Computed values

r2SCAN+rVV10 predicts that Gd-doped rocksalt Al₀.₈₃Sc₀.₁₇N with 2.08% of the cation sites substituted (zero stress, one Al₃₉Sc₈GdN₄₈ special quasirandom structure (SQS)) has an effective coordination number around Al of 5.9, a mean Al bond length of 2.052 Å, an effective coordination number around Sc of 5.9, a mean Sc bond length of 2.143 Å, an effective coordination number around Gd of 5.9 and a mean Gd bond length of 2.224 Å.
r2SCAN+rVV10 predicts that wurtzite AlN doped with 8.33% Gd on the cation sites ((0001)-oriented film at +2% biaxial strain, single Al₄₄Gd₄N₄₈ special quasirandom structure) has an effective coordination number around Al of 4.0, a mean Al bond length of 1.918 Å, an effective coordination number around Gd of 4.2, a mean Gd bond length of 2.246 Å, an effective coordination number around N of 3.8 and a mean N bond length of 1.925 Å.
r2SCAN+rVV10 predicts that Al/Ta-codoped ZrO₂ in the antipolar Pbca phase, 12.5 cation% Al and 12.5 cation% Ta (zero stress, one Zr₂₄Al₄Ta₄O₆₄ special quasirandom structure (SQS)) has an effective coordination number around Al of 5.2, a mean Al bond length of 1.947 Å, an effective coordination number around Zr of 6.8, a mean Zr bond length of 2.141 Å, an effective coordination number around Ta of 6.7 and a mean Ta bond length of 2.045 Å.
r2SCAN+rVV10 gives wurtzite AlN with La on 33.3% of the cation sites ((0001) film at +3% biaxial strain, one quasi-random Al32La16N48 cell) an effective coordination number around Al of 3.8, a mean Al bond length of 1.945 Å, an effective coordination number around La of 4.1, a mean La bond length of 2.398 Å, an effective coordination number around N of 3.0 and a mean N bond length of 1.973 Å.
r2SCAN+rVV10 gives rs-AlN with 4.17 cation% Li and 8.33 cation% Ti (zero stress, one Al₄₂Ti₄Li₂N₄₈ special quasirandom structure (SQS)) an effective coordination number around Al of 5.9, a mean Al bond length of 2.021 Å, an effective coordination number around Li of 6.0, a mean Li bond length of 2.120 Å, an effective coordination number around Ti of 5.8 and a mean Ti bond length of 2.036 Å.
r2SCAN+rVV10 gives wurtzite Al₀.₆₇Sc₀.₃₃N doped with 2.08% Y on the cation sites (zero stress, one Al₃₁Sc₁₆YN₄₈ special quasirandom structure (SQS)) an effective coordination number around Al of 4.0, a mean Al bond length of 1.910 Å, an effective coordination number around Sc of 4.0, a mean Sc bond length of 2.076 Å, an effective coordination number around Y of 3.9 and a mean Y bond length of 2.192 Å.
r2SCAN+rVV10 gives wurtzite Al₀.₆₇Sc₀.₃₃N doped with 16.7% La on the cation sites (zero stress, one Al₂₄Sc₁₆La₈N₄₈ special quasirandom structure (SQS)) an effective coordination number around Al of 3.9, a mean Al bond length of 1.922 Å, an effective coordination number around Sc of 4.1, a mean Sc bond length of 2.112 Å, an effective coordination number around La of 4.2 and a mean La bond length of 2.378 Å.
r2SCAN+rVV10 gives Y-substituted wurtzite AlN (16.7% of all cation sites) with neighboring c-plane cation layers filled one by one (unstrained Al₄₀Y₈N₄₈ supercell) an effective coordination number around Al of 4.0, a mean Al bond length of 1.915 Å, an effective coordination number around Y of 3.9, a mean Y bond length of 2.148 Å, an effective coordination number around N of 3.8 and a mean N bond length of 1.934 Å.
r2SCAN+rVV10 gives Mg-Ti co-doped wurtzite AlN with 8.33% Mg and 8.33% Ti on the cation sites ((0001)-oriented film at -2% biaxial strain, single Al₄₀Mg₄Ti₄N₄₈ special quasirandom structure) an effective coordination number around Al of 4.0, a mean Al bond length of 1.873 Å, an effective coordination number around Mg of 4.0, a mean Mg bond length of 2.018 Å, an effective coordination number around Ti of 4.0 and a mean Ti bond length of 1.907 Å.
r2SCAN+rVV10 predicts that Al₀.₇₅Sc₀.₂₅N in the rock-salt (B1) structure with O replacing 6.25% of the anions and 2.08% of the cation sites left vacant for charge compensation (zero stress, one Al₃₅Sc₁₂N₄₅O₃ special quasirandom structure (SQS)) has an effective coordination number around Al of 5.9, a mean Al bond length of 2.050 Å, an effective coordination number around Sc of 5.9, a mean Sc bond length of 2.144 Å, an effective coordination number around N of 5.8 and a mean N bond length of 2.069 Å.
r2SCAN+rVV10 predicts that Er-doped rocksalt AlN with 50% of the cation sites substituted (zero stress, one Al₂₄Er₂₄N₄₈ special quasirandom structure (SQS)) has an effective coordination number around Al of 4.6, a mean Al bond length of 2.038 Å, an effective coordination number around Er of 5.6, a mean Er bond length of 2.335 Å, an effective coordination number around N of 4.5 and a mean N bond length of 2.148 Å.
r2SCAN+rVV10 predicts that zinc-blende AlN doped with 6.25% Zn on the cation sublattice and compensated by 2.08% vacancies on the N sublattice (zero stress, one Al₄₅Zn₃N₄₇ special quasirandom structure (SQS)) has an effective coordination number around Al of 3.9, a mean Al bond length of 1.887 Å, an effective coordination number around Zn of 3.3, a mean Zn bond length of 1.966 Å, an effective coordination number around N of 4.0 and a mean N bond length of 1.891 Å.
r2SCAN+rVV10 predicts that wurtzite AlN with Sc on 25% of the cation sites ((0001) film at -2% biaxial strain, one quasi-random Al36Sc12N48 cell) has an effective coordination number around Al of 4.0, a mean Al bond length of 1.886 Å, an effective coordination number around Sc of 4.0, a mean Sc bond length of 2.054 Å, an effective coordination number around N of 3.8 and a mean N bond length of 1.914 Å.
r2SCAN+rVV10 predicts that Al-doped rutile TiO₂ with 4 Al replacing Ti and 2 O vacancies per 8 formula units (minimum-energy configuration among those examined, symmetry P1, at zero applied stress) (remark: not checked against measurements; the rutile cell is probably only metastable) has an effective number of nearest neighbors around Al of 4.7, a max. Al displacement from ideal site of 0.60 Å and a max. O displacement from ideal site of 0.43 Å.
r2SCAN+rVV10 predicts that layered hexagonal AlN doped with 33.3 cat% Gd, held flat (Al₃₂Gd₁₆N₄₈ SQS supercell, one configuration, coherent with wurtzite (0001) at +2% biaxial strain) has an effective coordination number around Al of 3.6, a mean Al bond length of 1.890 Å, an effective coordination number around Gd of 4.3, a mean Gd bond length of 2.249 Å, an effective coordination number around N of 3.0 and a mean N bond length of 1.929 Å.
r2SCAN+rVV10 gives wurtzite AlN doped with 41.7% Sc on the cation sites (zero stress, one Al₂₈Sc₂₀N₄₈ special quasirandom structure (SQS)) an effective coordination number around Al of 4.0, a mean Al bond length of 1.912 Å, an effective coordination number around Sc of 4.0, a mean Sc bond length of 2.076 Å, an effective coordination number around N of 3.8 and a mean N bond length of 1.963 Å.
r2SCAN+rVV10 predicts that wurtzite AlN doped with 16.7% Lu on the cation sites ((0001)-oriented film at +3% biaxial strain, single Al₄₀Lu₈N₄₈ special quasirandom structure) has an effective coordination number around Al of 4.0, a mean Al bond length of 1.928 Å, an effective coordination number around Lu of 4.2, a mean Lu bond length of 2.188 Å, an effective coordination number around N of 3.8 and a mean N bond length of 1.948 Å.
r2SCAN+rVV10 gives layered hexagonal (held flat) Al0.75Sc0.25N with Lu on 12.5% of the cation sites (stress-free, one quasi-random Al30Sc12Lu6N48 cell) an effective coordination number around Al of 4.5, a mean Al bond length of 1.982 Å, an effective coordination number around Lu of 4.9, a mean Lu bond length of 2.187 Å, an effective coordination number around Sc of 4.8 and a mean Sc bond length of 2.121 Å.
r2SCAN+rVV10 predicts that rocksalt Al₀.₆₇Sc₀.₃₃N co-doped with 8.33% Ca on the cation sublattice and 8.33% O on the anion sublattice (zero stress, one Al₂₈Sc₁₆Ca₄N₄₄O₄ special quasirandom structure (SQS)) has an effective coordination number around Al of 5.5, a mean Al bond length of 2.059 Å, an effective coordination number around Sc of 5.8, a mean Sc bond length of 2.178 Å, an effective coordination number around Ca of 5.8 and a mean Ca bond length of 2.284 Å.
r2SCAN+rVV10 gives monoclinic (P21/c) ZrO2 with Al on 12.5% of the cation sites and compensating vacancies on 3.12% of the O sites, with the dopants filling adjacent cation planes in turn, normal to the polar phase's a axis (unstrained Zr₂₈Al₄O₆₂ supercell) an effective coordination number around Al of 5.2, a mean Al bond length of 1.909 Å, an effective coordination number around Zr of 6.5, a mean Zr bond length of 2.133 Å, an effective coordination number around O of 3.3 and a mean O bond length of 2.099 Å.
r2SCAN+rVV10 gives t-Hf₀.₅Zr₀.₅O₂:Al (P42/nmc) with 6.25% Al on the cation sublattice and 1.56% charge-compensating V_O on the O sublattice (coherent with the (001) plane of the polar phase at -2% biaxial strain, in its own most stable orientation, one SQS supercell (Hf₁₅Zr₁₅Al₂O₆₃)) an effective coordination number around Al of 4.0, a mean Al bond length of 1.816 Å, an effective coordination number around Hf of 6.6, a mean Hf bond length of 2.118 Å, an effective coordination number around Zr of 6.7 and a mean Zr bond length of 2.138 Å.
r2SCAN+rVV10 predicts that tetragonal (P42/nmc) Hf0.5Zr0.5O2 with Al on 6.25% of the cation sites, compensating vacancies on 1.56% of the O sites and uncompensated vacancies on 3.12% of the O sites (stress-free, one quasi-random Hf15Zr15Al2O61 cell) has an effective coordination number around Al of 4.0, a mean Al bond length of 1.821 Å, an effective coordination number around Hf of 6.4, a mean Hf bond length of 2.123 Å, an effective coordination number around Zr of 6.2 and a mean Zr bond length of 2.150 Å.
r2SCAN+rVV10 gives wurtzite AlN with Mg on 8.33% of the cation sites and Zr on 8.33% of the cation sites ((0001) film at +1% biaxial strain, one quasi-random Al40Mg4Zr4N48 cell) an effective coordination number around Al of 4.0, a mean Al bond length of 1.905 Å, an effective coordination number around Mg of 4.0, a mean Mg bond length of 2.067 Å, an effective coordination number around Zr of 4.0 and a mean Zr bond length of 2.065 Å.
r2SCAN+rVV10 gives arsenic-substituted Al₀.₆₇Sc₀.₃₃N in the wurtzite structure at an anion-site concentration of 2.08% (zero stress, one Al₃₂Sc₁₆N₄₇As special quasirandom structure (SQS)) an effective coordination number around Al of 3.9, a mean Al bond length of 1.908 Å, an effective coordination number around Sc of 4.0, a mean Sc bond length of 2.086 Å, an effective coordination number around N of 3.8 and a mean N bond length of 1.948 Å.
r2SCAN+rVV10 gives layered hexagonal AlN doped with 16.7 cat% Sc, held flat (Al₄₀Sc₈N₄₈ SQS supercell, one configuration, coherent with wurtzite (0001) at -3% biaxial strain) an effective coordination number around Al of 3.1, a mean Al bond length of 1.762 Å, an effective coordination number around Sc of 3.9, a mean Sc bond length of 1.971 Å, an effective coordination number around N of 3.0 and a mean N bond length of 1.781 Å.
r2SCAN+rVV10 predicts that Mg-Ti co-doped wurtzite AlN with 25% Mg and 25% Ti on the cation sites (zero stress, one Al₂₄Mg₁₂Ti₁₂N₄₈ special quasirandom structure (SQS)) has an effective coordination number around Al of 3.9, a mean Al bond length of 1.897 Å, an effective coordination number around Mg of 3.9, a mean Mg bond length of 2.062 Å, an effective coordination number around Ti of 3.8 and a mean Ti bond length of 1.915 Å.
r2SCAN+rVV10 predicts that wurtzite Al₀.₈₃Sc₀.₁₇N doped with 4.17% In on the cation sites (zero stress, one Al₃₈Sc₈In₂N₄₈ special quasirandom structure (SQS)) has an effective coordination number around Al of 4.0, a mean Al bond length of 1.901 Å, an effective coordination number around In of 4.0, a mean In bond length of 2.111 Å, an effective coordination number around Sc of 4.0 and a mean Sc bond length of 2.066 Å.
r2SCAN+rVV10 gives zb-Al₀.₆₇Sc₀.₃₃N:Gd with Gd on 16.7% of cation sites (zero stress, one Al₂₄Sc₁₆Gd₈N₄₈ special quasirandom structure (SQS)) an effective coordination number around Al of 4.0, a mean Al bond length of 1.929 Å, an effective coordination number around Sc of 4.0, a mean Sc bond length of 2.086 Å, an effective coordination number around Gd of 4.0 and a mean Gd bond length of 2.251 Å.
r2SCAN+rVV10 gives Ca-Si co-doped wurtzite AlN with 16.7% Ca and 16.7% Si on the cation sites ((0001)-oriented film at -3% biaxial strain, single Al₃₂Ca₈Si₈N₄₈ special quasirandom structure) an effective coordination number around Al of 3.8, a mean Al bond length of 1.869 Å, an effective coordination number around Ca of 4.0, a mean Ca bond length of 2.227 Å, an effective coordination number around Si of 3.8 and a mean Si bond length of 1.754 Å.
r2SCAN+rVV10 predicts that antipolar orthorhombic (Pbca) HfO₂ where Al occupies 6.25% of the cation sites and the O sublattice has 1.56% compensating and 1.56% uncompensated vacancies (zero stress, one Hf₃₀Al₂O₆₂ special quasirandom structure (SQS)) has an effective coordination number around Al of 5.7, a mean Al bond length of 1.961 Å, an effective coordination number around Hf of 6.6, a mean Hf bond length of 2.124 Å, an effective coordination number around O of 3.4 and a mean O bond length of 2.111 Å.
r2SCAN+rVV10 predicts that TiO₂:Al,Ta (rutile, 1 Al_Ti + 1 Ta_Ti in 8 f.u.) (most stable configuration found, (001)-oriented film, -2% in-plane biaxial strain, Cm symmetry) (remark: not checked against measurements) has an effective number of nearest neighbors around Al of 6, a max. Al displacement from ideal site of 0.01 Å, a mean tantalum–ligand distance of 1.965 Å, a shortest Ta–ligand distance of 1.946 Å, an effective number of nearest neighbors around Ta of 6 and a max. Ta displacement from ideal site of 0.01 Å.
r2SCAN+rVV10 gives wurtzite AlN doped with 8.33% Yb on the cation sites (zero stress, one Al₄₄Yb₄N₄₈ special quasirandom structure (SQS)) an effective coordination number around Al of 4.0, a mean Al bond length of 1.898 Å, an effective coordination number around Yb of 4.0, a mean Yb bond length of 2.154 Å, an effective coordination number around N of 3.9 and a mean N bond length of 1.906 Å.